Simulation summary

Crystal  Symmetry  Case  Functional  Remark  Result
Ti4MgC2P  P-6m2  -  DFT-PBEsol  -  density of electronic states g(E) within roughly 0.2 eV on either side of the Fermi level 0.743 states/eV per atom; shear modulus (VRH average) 41.42 GPa; Young's modulus E in the Hill approximation 112.0 GPa; elastic modulus C11 242.1 GPa; elastic modulus C12 87.63 GPa; elastic modulus C13 62.33 GPa
Ti2NbZn  I4/mmm  -  DFT (LDA)  -  density of electronic states g(E) within roughly 0.2 eV on either side of the Fermi level 1.056 states/eV per atom; average Fermi velocity 2.817 10⁵ m/s
HfNb2N  P4/nmm  +3% biaxial strain in the (001) plane  DFT-r2SCAN  -  cell volume per atom 15.6 Å³/atom
SnSi6C  P-42m  +1.2% biaxial strain in the (001) plane  MACE-MPA-0 (machine-learned potential)  -  cell volume per atom 18.9 Å³/atom
Mg3Cu2In  P4/mmm  -  MACE-MPA-0 (machine-learned potential)  -  lowest zone-center optical phonon frequency (negative if imaginary) 61.44 cm⁻¹
Rb2K2BeAs2  R-3m  -  HISS  -  cell volume per atom 36.7 Å³/atom
TlBr2I  P6_3/mmc  -  DFT-r2SCAN  -  computed E_g 1.96 eV
cubic spinel MgV2O4  -  +0.8% uniaxial strain along [001]  SevenNet-0 (machine-learned potential)  not the ground state  lowest zone-center optical phonon frequency (negative if imaginary) -70.87 cm⁻¹
HfTiSn2C4  P3m1  -  DFT-PBEsol  -  directionally averaged hole effective mass (harmonic mean) 0.502 m_0; shear modulus (VRH average) 56.95 GPa; Young's modulus E in the Hill approximation 151.3 GPa; elastic modulus C11 251.6 GPa; elastic modulus C12 111.5 GPa
TiCu3  Pm-3m  -  DFT (LDA)  doubtful; without LO-TO splitting  highest phonon wavenumber at q = 0 (without LO–TO splitting) 244 cm⁻¹
SrMg2H6  P-31m  -2.25% biaxial strain in the (11-20) plane, other dimensions held  DFT-r2SCAN  -  lowest zone-center optical phonon frequency (negative if imaginary) 66.76 cm⁻¹
Sc3Tl2InSe6  C2/m  -  DFT-PBEsol  -  shear modulus (VRH average) 28.66 GPa; Young's modulus E in the Hill approximation 71.98 GPa; Hill-averaged Poisson ratio 0.256; v_L (polycrystal) 3.713 km s⁻¹; speed of sound (shear waves, polycrystal) 2.127 km s⁻¹; Debye temperature from elastic constants 241.5 K